Computed values

* cubic indium sesquioxide, Ge substitutional on In (GeIn), charge +1, on the In site with 6 O at 2.18 Å, atom: O with 1 Ge at 1.95 Å and 3 In at 2.20 to 2.29 Å, 2.0 Å from the defect: HSE06 ΔSCF on r2SCAN geometries (remark: such values missed their lab check) core-level O 1s binding-energy shift (relative to the perfect crystal) 0.59 eV
* single O-for-Si substitution 0.6 Å under the mixed Co–Si termination of CoSi(100), oxygen relaxes away from the ideal site: rev-vdW-DF2 height of O above the clean surface's top atoms 0.47 Å, displacement of O from the lattice site 1.71 Å, distance from O to the nearest Si 1.64 Å, distance from O to the nearest Co 2.09 Å, Bader charge of O -1.33 e, largest displacement of a host atom 0.29 Å
* gaseous FeRu2(CO)12, from the crystal with space group Aea2, 4 formula units per primitive cell: rev-vdW-DF2 dipole moment 1.69 D, mean Fe-C bond length 1.786 Å, mean Ru-C bond length 1.932 Å, mean Fe-Ru bond length 2.770 Å, mean Ru-Ru bond length 2.835 Å
* pristine RuAl (110) facet, surface Ru atom (bonded to H, 6 Al and 4 Ru, and to Si of the adsorbate; 0.1 Å above the adsorbate-free surface's top heavy atom) beside reacted SiHCl3 (split into Cl2Si (on Ru), H (on Ru) and Cl (on Al and Ru)), adsorbate coverage of 1.00 per nm²: RPBE ΔSCF on r2SCAN+rVV10 geometries (remark: its lab check passed, but had no case like this; other products may be lower) core-level Ru 3d5/2 binding-energy shift (relative to the substrate's own line) 0.27 eV
* amorphous In-Ga-Zn-O (In:Ga:Zn = 2:2:1), In atom (bonded to 6 O; 3.86 Å from the defect) at interstitial H (charge -1; as H on metal; nearest metals In at 1.9 Å, In at 2.0 Å, Zn at 2.5 Å, Ga at 2.7 Å and Zn at 3.1 Å): HSE06 on r2SCAN geometries (remark: such values missed their lab check, which had only other elements; a learned potential made the glass; usually not the lowest form at this charge; includes a lasting rearrangement of the glass) quadrupole coupling C_Q of ¹¹⁵In -181 MHz
* TiN(111) surface with 1 ML of NH at the lattice positions of the next N layer, supercell area of 0.93 nm²: r2SCAN+rVV10 work function 2.49 eV
* free pair of neutral hydrogen and phosphorus atoms, lowest-energy state found, separate α and β spatial orbitals: scalar-relativistic r2SCAN expectation value of S² (1.2 Å apart) 2.01
* cleavage of hydrogen from surface-bound CH3CH2CH2, with CH3CH2CH and H both staying adsorbed, on Al3Ti(110) terminated by aluminum: RPBE//rev-vdW-DF2 activation barrier from the adsorbed reactant 1.31 eV